r2SCAN+rVV10 run on non-crystalline silicon boron zirconium oxynitride (Si₀.₆₂B₀.₃₂Zr₀.₀₆O₀.₆₁₆N₀.₈₁₆) (remark: a learned potential made the glass) finished: density (d) = 2.790 g/cm^3, Young's modulus (Y) = 149 GPa, cation coordination number (mean) = 3.77, average distance between bonded atoms = 1.670 Å, energy of formation from the elements = -1.75 eV/atom